Calculated properties

film of fcc Au(100) on tetragonal Rb₂HgO₂(001) by r2SCAN+rVV10 (remark: this method failed a lab check: work of separation) -> work of separation per unit area 0.439 J/m^2
film of hexagonal InGaO₃(0001) on orthorhombic SiS₂(100) by r2SCAN+rVV10 -> work of separation per unit area 0.133 J/m^2, shortest distance across the interface 3.04 Å, interfacial dipole energy 0.166 eV
F-43m ZnSe(110) on I-42m Cu2ZnGeSe4(101), fit 3 by r2SCAN+rVV10 -> work of separation per unit area 0.477 J/m^2, shortest distance across the interface 2.41 Å, interfacial dipole energy -0.501 eV
film of hexagonal Tc(101̄1) on half-Heusler LiZnN(110) by r2SCAN+rVV10 (remark: this method failed a lab check: work of separation) -> work of separation per unit area 3.12 J/m^2
film of monoclinic ZrSe₃(001) on rhombohedral Y₆WO₁₂(101̄1) by r2SCAN+rVV10 -> work of separation per unit area 0.565 J/m^2, shortest distance across the interface 1.80 Å, interfacial dipole energy 0.972 eV
film of tetragonal AgAlS₂(103) on layered LiNbO₂(0001) by r2SCAN+rVV10 -> work of separation per unit area 0.760 J/m^2, shortest distance across the interface 2.32 Å, interfacial dipole energy 3.98 eV
film of cubic TaC(100) on monoclinic Nb₆C₅(021) by r2SCAN+rVV10 -> work of separation per unit area 2.25 J/m^2, shortest distance across the interface 2.16 Å, ΔΦ (film relative to the substrate) 0.171 eV
F-43m BP(110) on P213 RuSi(100), fit 2 by r2SCAN+rVV10 -> work of separation per unit area 2.46 J/m^2, shortest distance across the interface 2.15 Å, interfacial dipole energy 0.807 eV
film of cubic BaTe(100) on hexagonal CdS(112̄0) by r2SCAN+rVV10 -> work of separation per unit area 0.815 J/m^2, shortest distance across the interface 2.94 Å, interfacial dipole energy -1.74 eV
film of hexagonal CrSb(0001) on orthorhombic Ag₅SbS₄(110) by r2SCAN+rVV10 (remark: this method failed a lab check: work of separation) -> work of separation per unit area 1.86 J/m^2
film of tetragonal WSi₂(001) on fcc Cu(100) by r2SCAN+rVV10 -> work of separation per unit area 3.39 J/m^2, shortest distance across the interface 2.22 Å, ΔΦ (film relative to the substrate) -0.0565 eV
film of L12 HfIr₃(111) on fcc Au(111) by r2SCAN+rVV10 -> work of separation per unit area 3.62 J/m^2, shortest distance across the interface 2.82 Å, ΔΦ (film relative to the substrate) -0.409 eV
film of tetragonal AlInAs₂(001) [zincblende (100)] on tetragonal SnO(001) by r2SCAN+rVV10 -> work of separation per unit area 0.265 J/m^2, shortest distance across the interface 3.40 Å, interfacial dipole energy 0.499 eV
film of δ-NbN(100) on cubic HfN(100) by r2SCAN+rVV10 -> work of separation per unit area 3.94 J/m^2, shortest distance across the interface 2.14 Å, ΔΦ (film relative to the substrate) 1.01 eV
film of rhombohedral Sb(0001) on fcc Pd(111) by r2SCAN+rVV10 -> work of separation per unit area 2.25 J/m^2, shortest distance across the interface 2.48 Å, ΔΦ (film relative to the substrate) -1.27 eV
film of fcc Pt(110) on tetragonal Nb₃B₂(110), fit 2 by r2SCAN+rVV10 -> work of separation per unit area 5.79 J/m^2, shortest distance across the interface 2.20 Å, ΔΦ (film relative to the substrate) 1.72 eV
film of fcc Pt(111) on cubic LaCd(111) by r2SCAN+rVV10 -> work of separation per unit area 3.92 J/m^2, shortest distance across the interface 2.74 Å, ΔΦ (film relative to the substrate) 3.39 eV
Pa-3 RuSe2(100) on Amm2 BaTiO3(100) by r2SCAN+rVV10 -> work of separation per unit area 0.788 J/m^2, shortest distance across the interface 2.72 Å, interfacial dipole energy -0.734 eV
film of tetragonal Zr₅Te₄(110) on bcc K(100) by r2SCAN+rVV10 -> work of separation per unit area 0.510 J/m^2, shortest distance across the interface 3.28 Å, ΔΦ (film relative to the substrate) 1.32 eV
film of tetragonal Hf₃Te₂(001) on 4H SiC(112̄0) by r2SCAN+rVV10 (remark: this method failed a lab check: work of separation) -> work of separation per unit area 0.641 J/m^2
film of tetragonal YB₄(001) on rhombohedral AgScO₂(011̄2) by r2SCAN+rVV10 (remark: this method failed a lab check: work of separation) -> work of separation per unit area 2.63 J/m^2
Pm-3m NdZn(110) on Cmcm YBO3(100) by r2SCAN+rVV10 (remark: this method failed a lab check: work of separation) -> work of separation per unit area 1.60 J/m^2
I41/amd Mo2N(100) on Pnma GeSe(100) by r2SCAN+rVV10 (remark: this method failed a lab check: work of separation) -> work of separation per unit area 1.53 J/m^2
ε-TaN-type TaN(101̄1) covered by Na(110) by r2SCAN+rVV10 -> interface separation energy 1.25 J/m^2, work of adhesion Wad (at most 2γ_metal) 0.526 J/m^2, Young–Dupré contact angle 0 °, film–substrate separation 1.78 Å
film of cubic SrTiO₃(100) on tetragonal CuBSe₂(101) by r2SCAN+rVV10 -> work of separation per unit area 0.715 J/m^2, shortest distance across the interface 1.95 Å, interfacial dipole energy -0.552 eV
film of cubic ZrOS(110) on cubic SrTiO₃(110) by r2SCAN+rVV10 -> work of separation per unit area 1.52 J/m^2, shortest distance across the interface 2.08 Å, interfacial dipole energy 1.82 eV
film of tetragonal InGaAs₂(001) [zincblende (100)] on monoclinic Ga₂O₃(100) by r2SCAN+rVV10 -> work of separation per unit area 0.648 J/m^2, shortest distance across the interface 2.00 Å, interfacial dipole energy 0.263 eV
film of orthorhombic Ag₂BaSnS₄(001) on monoclinic Ta₂O₅(111) by r2SCAN+rVV10 -> work of separation per unit area 0.723 J/m^2, shortest distance across the interface 2.68 Å, interfacial dipole energy -0.108 eV
Pm-3m CsPbBr3(110) on P63/m Ba4Ta2O9(10-10) by r2SCAN+rVV10 -> work of separation per unit area 0.735 J/m^2, shortest distance across the interface 2.32 Å, interfacial dipole energy 1.76 eV
film of orthorhombic PtO₂(100) on orthorhombic YBO₃(100), fit 2 by r2SCAN+rVV10 -> work of separation per unit area 1.57 J/m^2, shortest distance across the interface 2.06 Å, interfacial dipole energy 2.08 eV
P63/mmc Mg(10-11) on Pnma TiB(001) by r2SCAN+rVV10 -> work of separation per unit area 3.00 J/m^2, shortest distance across the interface 2.38 Å, ΔΦ (film relative to the substrate) -0.0119 eV
film of trigonal Nd₂O₂Se(011̄1) on tetragonal BaTiO₃(100) by r2SCAN+rVV10 -> work of separation per unit area 1.59 J/m^2, shortest distance across the interface 1.96 Å, interfacial dipole energy -0.573 eV